Simulation summary

Task: estimate the HSE06 ΔSCF on r2SCAN+rVV10 geometries result for a Si atom (in SiH2; bonded to 2 H, and to 2 O of the surface) of reacted SiH2 (turned into H3OSi (with OH from the slab, on O)) on a-HfO2 with OH coverage of 6.7 nm⁻² (adsorbed at an areal density of 0.84/nm²) (remark: not checked against measurements; one small patch, and a learned potential made the glass; other products may be lower; less sure, as electrons probably drifted into a level that the hole pulls down).
Answer: silicon 2p3/2 core-electron binding energy shift (ΔCEBE) from Si bonded to 2 H in gaseous SiH2 -2.31 eV

Q: What does PBEsol ΔSCF on r2SCAN+rVV10 geometries give for a Si atom (bonded to 3 O and C) of intact adsorbed (3-aminopropyl)triethoxysilane on am-SiO2 with a surface F concentration of 4.1 at./nm² (adsorbed at an areal density of 0.69/nm²) (remark: not checked against measurements; one small patch, and a learned potential made the glass; the surface is metastable, as it has a lower form)?
A: The core-level Si 2p3/2 binding-energy shift (relative to Si bonded to 3 O and C in gaseous APTES) is 0.66 eV.

Q: What does PBEsol ΔSCF on r2SCAN+rVV10 geometries give for a Si atom (in H2ISi; bonded to 2 H and I, and to N of the surface) of reacted SiH2I2 (split into H2ISi (on Ga and N) and I (on Ga)) on clean GaN(10-10) slab (adsorbed at an areal density of 1.01/nm²) (remark: not checked against measurements; other products may be lower)?
A: The Si 2p3/2 CLS (reference: Si bonded to 2 H and 2 I in SiH2I2 gas) is -1.55 eV.

Task: estimate the PBEsol ΔSCF on r2SCAN+rVV10 geometries result for a Si atom (in Cl5Si2; bonded to 3 Cl and Si) of reacted Si2Cl6 (split into Cl5Si2 (on O) and Cl (on Zn)) on hydroxylated (0001) surface of wurtzite ZnO with 5.6 bridging OH groups per nm² (adsorbed at an areal density of 0.92/nm²) (remark: not checked against measurements; the slab has an unscreened polarization field; other products may be lower).
Answer: Si 2p3/2 BE shift (reference: Si attached to Si and 3 Cl in Si2Cl6 vapor) -2.71 eV